Simulation summary

Formula  Space group  System  Theory  H binding energy (one added atom) [eV]  Effective volume of one added hydrogen atom [Å³]  Difference in total cell magnetic moment (with minus without one interstitial H atom) [μB]
ZrTa2C3  C2/m  interstitial H  r²SCAN  -1.65  3.4  0.00